DFT results

At the DFT (PBE) level, the beta-N4Si3 (0001) surface (4.4 Å thick layer) shows an ionization potential of 5.8 eV. According to SCC-DFTB (tight binding), the 3C-Ag (110) surface (4.2 Å thick layer) has a density of states N(E) averaged over approximately E_F ± 0.2 eV of 0.400 states/eV per atom. According to DFT-LDA, the fcc Ni (111) surface (6.1 Å thick layer) has a density of states N(E) averaged over approximately E_F ± 0.2 eV of 2.047 states/eV per atom, a spin polarisation near the Fermi level of -83.51 % and a largest atomic spin magnetic moment of 0.686 μ_B. According to DFT (PBEsol), the (001) surface of SrZnO2 (Pnma) (11.3 Å film) has a mean distance to the closest neighbouring atom of 2.054 Å, a vertical distance between the film's topmost and bottommost nuclei of 9.974 Å and a separation of the closest pair of atoms of 1.865 Å. At the DFT (PBE) level, a neutral aluminum monovacancy (next to 8 Al and 3 Ni) in Al5Ni2 (P6_3/mmc, no. 194) (Al-rich environment, 28 atoms per supercell) shows an energy of formation of 0.7 eV. According to DFT (r2SCAN), a neutral Si vacancy (site 5 of 6) in Ge2Si3 (R3m) (40-atom cell, Si-rich) (remark: doubtful: it includes the strain energy of another functional's geometry) has an energy of formation of 2.8 eV. According to DFT (r2SCAN), the (0001) surface of hexagonal La2O3 (P-3m1) (12.1 Å film) has an ionization potential of 5.7 eV. At the MACE-MPA-0 (machine-learned potential) level, Ta2Se8I (I422) shows a V/N of 29 Å3/atom. According to DFT (PBEsol), the AsGaMo (100) surface (I4mm, no. 107) (6.6 Å thick layer) has a vacuum work function of 4.5 eV. According to DFT (r2SCAN), a substitutional arsenic impurity at the silicon site in GeSiTi2 (C2/m, no. 12) (14.3% As substitution) has a lattice parameter along the a axis of 5.865 Å, a unit-cell parameter b of 7.415 Å, a lattice parameter c of 2.930 Å, a mean distance between the dopant and its 12 nearest neighbours of 2.887 Å and a relative change in mean atomic volume of 1.564 %. According to DFT (PBEsol), the S3SeZn4 (11-20) surface (P3m1, no. 156) (7.7 Å thick layer) has a mean distance to the closest neighbouring atom of 2.281 Å, a vertical distance between the film's topmost and bottommost nuclei of 6.506 Å and a separation of the closest pair of atoms of 2.236 Å. According to DFT (PBE), the MoTaW (100) surface (Fmm2, no. 42) (8.0 Å thick layer) has a vacuum work function of 4.1 eV.